First-principles data

TiCrIrGa (space group F-43m)
functional: r2SCAN meta-GGA
E_form: -0.55 eV/atom

monoclinic Tl2CaNpS4 (space group No. 10)
functional: r2SCAN+rVV10
E_form: -1.49 eV/atom

orthorhombic V12MnSi3 (space group No. 47)
functional: r2SCAN meta-GGA
E_form: -0.40 eV/atom

monoclinic Zr3Ni4As4 (space group No. 6)
functional: r2SCAN meta-GGA
E_form: -0.85 eV/atom

triclinic La5Mg2Mn3O15 (space group No. 2)
functional: r2SCAN+U
E_form: -3.16 eV/atom

monoclinic NaPu4O12 (space group No. 12)
functional: r2SCAN meta-GGA
E_form: -2.63 eV/atom

tetragonal Ti4MnPd15 (space group No. 123)
functional: r2SCAN meta-GGA
E_form: -0.61 eV/atom

orthorhombic Mg2SnO4 (magnesium orthostannate) (space group No. 55)
functional: r2SCAN meta-GGA
E_form: -2.47 eV/atom

Ca2Pd2Zn15 (space group R-3m)
functional: r2SCAN meta-GGA
E_form: -0.31 eV/atom

tetragonal Ba2AgZn3Sb4 (space group No. 115)
functional: r2SCAN+rVV10
E_form: -0.58 eV/atom

Fr2NpO2Br4 (space group P21/c)
functional: r2SCAN+U
E_form: -2.11 eV/atom

rhombohedral CaLa2ZrO6 (space group No. 146)
functional: r2SCAN meta-GGA
E_form: -3.63 eV/atom